DFT results

At the r²SCAN+rVV10 level, a RbBC₇(100) slab (No. 40) (remark: may be polar) shows a surface energy per unit area of 0.59 J/m^2.
At the r²SCAN+rVV10 level, Al₂Te₃ (dialuminum tritelluride) (No. 9) (spin-unpolarized) shows a mass per unit volume of 4.54 g/cm^3 and a crystal binding energy relative to isolated atoms of 3.52 eV per atom. Experiment gives Al2Te3 (phase not stated) a density of 4.54 g/cm³ and a cohesive energy of 3.36 eV per atom (heats of formation).
At the r2SCAN level, Ti₆Mn₉Ga₂Si (No. 166) shows a formation energy of -0.27 eV per atom.
At the r2SCAN level, ReCoCu₂AuGe (No. 8) shows a mean atomic volume of 13.8 Å^3/atom.
According to r2SCAN, a Pd₃Se₄(110) slab (No. 227) has a surface energy per unit area of 0.62 J/m^2.
According to HSE06, CaAl₂O₄ (calcium monoaluminate) (No. 11) has a calculated Eg (direct) of 6.91 eV.
According to r²SCAN+rVV10, Ag3Sn2Te5 (R-3m) has an incompressibility of 60 GPa.
At the r2SCAN level, Rh₃RuO₈ (No. 71) shows a formation energy of -1.04 eV per atom.